| Compound | Symmetry | Case | Functional | Remark | Result |
|---|---|---|---|---|---|
| the reaction MoO(NH)Cl3* → MoO(NH)Cl2* + Cl* on Mo/N-terminated β-Mo2N(001) | - | - | rev-vdW-DF2 | - | length of the breaking Mo-Cl bond in the transition state 3.12 Å; imaginary frequency of the transition state (magnitude, rigid slab) 71 cm-1; q_Bader(ads) at the TS -1.69 e; change in forward activation energy on including zero-point energy -0.01 eV |
| NO + I⁺ + 2e⁻ channel in the electron ionization of gas-phase NOI | - | - | ωB97M-V//ωB97X-D3(BJ) | not checked against measurements | 0 K thermochemical limit for the reaction 10.75 eV |
| reaction Mo(CH2CHCH2)Cp(CO)2* + O* → MoCp(CO)2* + CH2CH(CH2)O* on Mo(110) | - | - | RPBE//rev-vdW-DF2 | only an estimate, as no saddle converged | activation energy relative to the separately adsorbed reactants 1.36 eV |
| SiF3N(CH3)2 adsorbed on Si-terminated tetragonal MoSi2(112) | - | - | detailed balance with unit sticking on optB88-vdW//rev-vdW-DF2 | the same calculation in rev-vdW-DF2 missed its lab check on binding energies | common logarithm of the desorption rate coefficient k_des in s⁻¹ at 200 °C 9.3; common logarithm of the desorption rate coefficient k_des in s⁻¹ at 300 °C 10.8; common logarithm of the desorption rate coefficient k_des in s⁻¹ at 400 °C 11.8 |
| cubic boron arsenide | - | Ti atom occupying a B lattice site, neutral, 1 unpaired electron, Ti relaxed off the site, like an interstitial beside a vacancy, 1e20 defects/cm³, 300 K, relaxation-time approximation | r²SCAN + T-matrix and Boltzmann transport | this method missed its lab check; leaves out scattering by the defect's spin or reorientation; rough, as its electronic state depends on the k-points | frequency at which the cumulative κ_L reaches 50% of its total 1.1 THz; MFP below which phonons contribute 50% of the lattice thermal conductivity 2400 nm |
| rhombohedral LaAlO3 | R-3c | interstitial Cl, in the lowest form on its migration path | PBEsol | rough, as the host's stress is far from linear; a rival form or path lies close; depends on the cell's size; not checked against measurements | lowest eigenvalue of the elastic dipole tensor in charge state +1, with the Fermi level at the VBM (positive for lattice expansion) 19.8 eV; intermediate principal component of the defect elastic dipole in charge state +1, Fermi energy at the valence-band maximum, positive for a defect that expands the host 30.6 eV; most positive principal value of the elastic dipole tensor for charge state +1, Fermi level pinned at the VBM (positive for an expansive defect) 47.2 eV |
| pristine Cu(111) | - | RuO4 adsorbed on a full inhibitor layer of butylphosphonic acid (bound by BuPO3H2 → PC4H10O3* + ½ H2; 5.4 per nm²), lateral cell area: 1.48 nm² | rev-vdW-DF2//r²SCAN+rVV10 | not checked against measurements; the adsorbed precursor is ionized, so this holds only at about one per cell | molecular adsorption energy (negative if bound) -0.39 eV |
| gas-phase dissociation SnMe3(CH2SiMe3)⁺ → SnMe2(CH2SiMe3)⁺ + CH3 | - | - | ωB97M-V//ωB97X-D3(BJ) | not checked against measurements | energy change on dissociation at 0 K 0.67 eV |
| Al3Li | Pm-3m | interstitial Li | r²SCAN + dilute-defect thermodynamics | not checked against measurements; a host atom left its site as it relaxed | effective defect formation energy in the stoichiometric compound at low temperature 2.14 eV |
| amorphous In-Ga-Zn oxide (In:Ga:Zn = 1:1:2) | - | O atom (bonded to 1 Ga and 2 Zn; 2.73 Å from the defect) at interstitial H (charge -1; as a hydroxyl; nearest metals Zn at 2.3 Å, Zn at 2.4 Å, In at 2.5 Å, Zn at 2.8 Å and Zn at 3.1 Å) | HSE06 on r²SCAN geometries | such values missed their lab check; a learned potential made the glass; metals trap two of the electrons, and in HSE06 such forms are almost never as stable as charge +1 | ¹⁷O NMR quadrupolar coupling parameter C_Q -4.33 MHz |
| fcc aluminum | - | W–vacancy pair (W_Al–V_Al), lowest-energy state along the hop path | r²SCAN | the same calculation in PBEsol missed its lab check | lowest eigenvalue of the elastic dipole tensor (positive for lattice expansion) -5.8 eV; middle principal value of the elastic dipole tensor P_ij (positive = expands the crystal) -3.6 eV; largest eigenvalue of the defect force-dipole tensor (positive when the defect expands the lattice) -3.6 eV |
| rutile TiO2 codoped with 1 Ca_Ti and 2 Ta_Ti per 8 f.u. | - | space group Cm, lowest-energy configuration sampled, fully relaxed at zero pressure, a ≤ b in the parent rutile frame | PBEsol on r²SCAN+rVV10 geometries | this method missed its lab check | high-frequency dielectric constant along a 6.06; ε_∞ (E ∥ b) 6.06; optical-frequency dielectric constant for E ∥ c 6.75 |
| Hf2Zn | I4/mmm | r2SCAN structure | r²SCAN with spin–orbit coupling + Boltzmann transport with a constant mean free path | the same calculation in r2SCAN missed its lab check | initial slope dρ_H/dB of the ordinary Hall resistivity for B ∥ a at 295 K (negative if electron-like) -3.62 ×10⁻¹⁰ m³/C; ordinary weak-field Hall coefficient at 295 K with the field along the c axis (negative for electron-like carriers) -1.96 ×10⁻¹⁰ m³/C; ordinary Hall effect (OHE) coefficient averaged over orientations at 295 K (weak field, negative for electrons) -3.07 ×10⁻¹⁰ m³/C |
| gas-phase abstraction Co(acac)2 + H → Co(CH3C(O)CHC(CH2)O)(acac) + H2 | - | acac: acetylacetonate | transition-state theory with Eckart tunneling on PW6B95-D3(BJ)//ωB97X-D3(BJ) | not checked against measurements | common logarithm of the high-pressure limiting rate coefficient in cm³ molecule⁻¹ s⁻¹ at 100 °C -12.9; common logarithm of the high-pressure limiting rate coefficient in cm³ molecule⁻¹ s⁻¹ at 200 °C -12.4; common logarithm of the high-pressure limiting rate coefficient in cm³ molecule⁻¹ s⁻¹ at 300 °C -12.0; common logarithm of the high-pressure limiting rate coefficient in cm³ molecule⁻¹ s⁻¹ at 400 °C -11.7 |
| a-InGaZnO4 at a low density of 4.75 g/cm³ | - | O atom (bonded to 1 Ga and 2 Zn; 3.26 Å from the defect) at an O vacancy holding one H (charge -1; as H on metal; the missing O was bonded to 1 In, 1 Ga and 1 Zn; nearest metals In at 2.0 Å, Zn at 2.0 Å, Ga at 2.0 Å, Ga at 3.0 Å and Zn at 3.7 Å) | LAK on r²SCAN geometries | such values missed their lab check; a learned potential made the glass; it may ionize in a larger cell; metals trap two of the electrons, and in HSE06 such forms are almost never as stable as charge +1 | ¹⁷O NMR quadrupolar coupling parameter C_Q 5.18 MHz |
| Al2O3(0001) (α phase, clean surface) | - | ordered monolayer of the phosphonic acid C8H19O3P (R-PO(OH)2 → RPO3H* + H*, R = octyl, H* on a surface anion), Γ = 5.11 molecules nm⁻², 1/cell | rev-vdW-DF2 | this kind of calculation missed its lab check; protons moved, so the layer isn't quite the equation's product; includes a rearrangement of the surface | molecular layer thickness, taken as the vertical distance from the uncoated surface's top atom to the layer's top atom, H not counted 11.7 Å |